DFT results

Calculations on Cs2PdAs2 (Cmcm) with r2SCAN+rVV10 yield an elastic stiffness constant C44 of 10.7 GPa, an elastic stiffness constant C55 of 8.6 GPa and an elastic stiffness constant C66 of 15.2 GPa.
With r2SCAN+rVV10, we obtain for germanium monosulfide (Imm2) (remark: elastically unstable) an elastic stiffness constant C11 of 89.3 GPa, an elastic stiffness constant C12 of 0.3 GPa, an elastic stiffness constant C13 of 38.2 GPa, an elastic stiffness constant C22 of 31.9 GPa, an elastic stiffness constant C23 of -5.7 GPa and an elastic stiffness constant C33 of 34.6 GPa.
With DFT-r2SCAN, we obtain for BaCl2·2H2O (P21/c) an elastic stiffness constant C44 of 11.2 GPa, an elastic stiffness constant C55 of 18.8 GPa, an elastic stiffness constant C66 of 13.2 GPa, an elastic stiffness constant C15 of 5.6 GPa, an elastic stiffness constant C25 of -0.3 GPa and an elastic stiffness constant C35 of -4.2 GPa.
With r2SCAN+rVV10, we obtain for C18H12CuN6S4 (P-1) an elastic stiffness constant C44 of 9.1 GPa, an elastic stiffness constant C55 of 5.7 GPa, an elastic stiffness constant C66 of 9.9 GPa, an elastic stiffness constant C14 of -2.1 GPa, an elastic stiffness constant C15 of 1.9 GPa and an elastic stiffness constant C16 of 7.4 GPa.
Calculations on Sc3CuZn2 (P4/mmm) with DFT-r2SCAN yield an elastic stiffness constant C11 of 126 GPa, an elastic stiffness constant C12 of 67.1 GPa, an elastic stiffness constant C13 of 67.9 GPa, an elastic stiffness constant C33 of 123 GPa, an elastic stiffness constant C44 of 66.8 GPa and an elastic stiffness constant C66 of 68.2 GPa.
Calculations on AgBSe2 (P21) with r2SCAN+rVV10 yield an elastic stiffness constant C11 of 22.8 GPa, an elastic stiffness constant C12 of 15.0 GPa, an elastic stiffness constant C13 of 29.2 GPa, an elastic stiffness constant C22 of 39.5 GPa, an elastic stiffness constant C23 of 24.7 GPa and an elastic stiffness constant C33 of 105 GPa.
Calculations on TaFe2B (Cmcm) with DFT-r2SCAN yield an elastic stiffness constant C11 of 378 GPa, an elastic stiffness constant C12 of 178 GPa, an elastic stiffness constant C13 of 163 GPa, an elastic stiffness constant C22 of 465 GPa, an elastic stiffness constant C23 of 104 GPa and an elastic stiffness constant C33 of 419 GPa.
With r2SCAN+rVV10, we obtain for Mn3CrS8 (R-3m) an elastic stiffness constant C11 of 115 GPa, an elastic stiffness constant C12 of 25.3 GPa, an elastic stiffness constant C13 of 21.5 GPa, an elastic stiffness constant C33 of 28.7 GPa, an elastic stiffness constant C44 of 7.4 GPa and an elastic stiffness constant C14 of 0.4 GPa.
Calculations on Ni2Ga (C2/m) with DFT-r2SCAN yield an elastic stiffness constant C44 of 102 GPa, an elastic stiffness constant C55 of 61.6 GPa, an elastic stiffness constant C66 of 114 GPa, an elastic stiffness constant C15 of 37.7 GPa, an elastic stiffness constant C25 of -16.0 GPa and an elastic stiffness constant C35 of -25.0 GPa.
With DFT-r2SCAN, we obtain for Sr2MgRh4Ga3 (P-4m2) an elastic stiffness constant C11 of 148 GPa, an elastic stiffness constant C12 of 59.7 GPa, an elastic stiffness constant C13 of 80.8 GPa, an elastic stiffness constant C33 of 135 GPa, an elastic stiffness constant C44 of 36.8 GPa and an elastic stiffness constant C66 of 41.9 GPa.
With r2SCAN+rVV10, we obtain for C12H8CuN10 (P21/c) an elastic stiffness constant C11 of 18.9 GPa, an elastic stiffness constant C12 of 17.3 GPa, an elastic stiffness constant C13 of 12.8 GPa, an elastic stiffness constant C22 of 22.0 GPa, an elastic stiffness constant C23 of 17.5 GPa and an elastic stiffness constant C33 of 38.5 GPa.
Calculations on Y4PtGa12 (Im-3m) with DFT-r2SCAN yield an elastic stiffness constant C11 of 168 GPa, an elastic stiffness constant C12 of 48.7 GPa and an elastic stiffness constant C44 of 63.2 GPa.
With DFT-r2SCAN, we obtain for one-dimensional long-period superstructure PdCu3 (P4/mmm) an elastic stiffness constant C11 of 213 GPa, an elastic stiffness constant C12 of 142 GPa, an elastic stiffness constant C13 of 151 GPa, an elastic stiffness constant C33 of 209 GPa, an elastic stiffness constant C44 of 92.8 GPa and an elastic stiffness constant C66 of 76.9 GPa.
With DFT-r2SCAN, we obtain for TiCoPtCu (Pmmm) an elastic stiffness constant C11 of 261 GPa, an elastic stiffness constant C12 of 139 GPa, an elastic stiffness constant C13 of 153 GPa, an elastic stiffness constant C22 of 218 GPa, an elastic stiffness constant C23 of 118 GPa and an elastic stiffness constant C33 of 303 GPa.
With DFT-r2SCAN, we obtain for NiZrSe2 (P2/m) an elastic stiffness constant C11 of 152 GPa, an elastic stiffness constant C12 of 50.4 GPa, an elastic stiffness constant C13 of 48.4 GPa, an elastic stiffness constant C22 of 163 GPa, an elastic stiffness constant C23 of 53.4 GPa and an elastic stiffness constant C33 of 162 GPa.
Calculations on Mg14GaBi (Amm2) with DFT-r2SCAN yield an elastic stiffness constant C44 of 18.9 GPa, an elastic stiffness constant C55 of 14.8 GPa and an elastic stiffness constant C66 of 13.3 GPa.